HfSn3S6Te2 (space group #156) by r2SCAN+D3(BJ)+SOC => ΔHf -0.71 eV/atom
Zn6HfO8 (space group #225) by r2SCAN+D3(BJ) => ΔHf -1.88 eV/atom
V5RhGa2 (space group P-4m2) by r2SCAN+SOC => ΔHf -0.40 eV/atom
CdSbCl (space group P21/m) by rVV10 => ΔHf -0.62 eV/atom
Y3Zn2Si (space group #123) by rev-vdW-DF2 (remark: doubtful: it includes the strain energy of another functional's geometry) => ΔHf -0.46 eV/atom
Rb2ZrClI2Br3 (space group Fmm2) by r2SCAN+rVV10+SOC => ΔHf -1.97 eV/atom
B3GaAlSb5 (space group R3m) by MS0 (remark: doubtful: it includes the strain energy of another functional's geometry) => ΔHf 0.31 eV/atom
InAl7N5As3 (space group #6) by DFT-LDA => ΔHf -0.76 eV/atom
Nb3CoAl3Ga2 (space group P-62m) by DFT-LDA (remark: doubtful) => ΔHf -0.39 eV/atom
ScAu2AgGa2 (space group P-3m1) by r2SCAN+D3(BJ)+SOC => ΔHf -0.50 eV/atom
RbZnAs (space group #187) by MACE-MPA-0 (machine-learned potential) => ΔHf -0.45 eV/atom
Ti3NbZn2 (space group #123) by optB86b-vdW (remark: doubtful: it includes the strain energy of another functional's geometry) => ΔHf -0.13 eV/atom
HfNbP (space group #189) by HSE06 hybrid DFT => ΔHf -1.04 eV/atom
Sn2Ge3S2Te3 (space group Cm) by DFT (PBEsol) => ΔHf -0.22 eV/atom
HfTiAg (space group P4/nmm) by MS2 (remark: doubtful: it includes the strain energy of another functional's geometry) => ΔHf -0.06 eV/atom
V2CGe (space group #194) by DFT (PBEsol) => ΔHf -0.59 eV/atom
AuGaTe2 (space group #122) by DFT-LDA => ΔHf -0.20 eV/atom
Mn2CoAl (space group #99) by r2SCAN meta-GGA => ΔHf -0.19 eV/atom
ordered GaAs0.5P0.25Sb0.25 (space group #82) by PET-OMAD-S+D3(BJ) (machine-learned potential) => ΔHf -0.22 eV/atom
barium metaniobate (BaNb2O6) (space group #12) by HSE06 hybrid DFT => ΔHf -2.94 eV/atom
Sr3WO6 (space group C2/m) by DFT (PBEsol) => ΔHf -2.81 eV/atom
BeCd2ZnTe4 (space group #82) by DFT-LDA => ΔHf -0.36 eV/atom
CaAu2Si (space group #166) by optB88-vdW => ΔHf -0.47 eV/atom
ZnPtSb (space group F-43m) by DFT (PBEsol) => ΔHf -0.41 eV/atom